First-principles data

Calculations on AgPt2Zn (I-4m2) (on the lattice of RhPt2Zn) with PBEsol yield a theoretical E_gap of 0.00 eV.